First-principles data

[DFT-PBEsol] BeZnTe2 (space group I-42d): Debye temperature from elastic wave velocities = 270.9 K
[EAM (force field)] PtPdTa10 (space group C2/m): Debye temperature from elastic wave velocities = 247.6 K
[DFT-PBEsol] GaInNb4 (space group C2/m): Debye temperature from elastic wave velocities = 336.7 K
[MACE-MPA-0 (machine-learned potential)] palladium silicide (Pd2Si) (space group Fm-3m): Debye temperature from elastic wave velocities = 306.2 K [experiment: Pd2Si (P-62m): Debye temperature 337 K (calorimetric, low-temperature specific heat)]